First-principles data

- Be segregated at the Σ5 (210)[001] symmetric tilt grain boundary in bcc Mo, minimum-energy interstitial configuration, one solute per 0.89 nm²: r2SCAN (remark: this method missed its lab check) segregation energy from a substitutional site in bulk Mo (negative if bound) -0.65 eV
- Sb at the coincidence interface of Mo(110) with TiN(001), substituting for Mo 1.0 Å from the interface plane, one solute atom per 0.84 nm², matched at 12:10 surface cells, rotated by 26.2°, TiN strained by -1.9% and -4.1%: r2SCAN (remark: not checked against measurements; an idealized interface, with no sites tried inside the TiN) segregation energy from a substitutional site in bulk Mo (negative if bound) -0.30 eV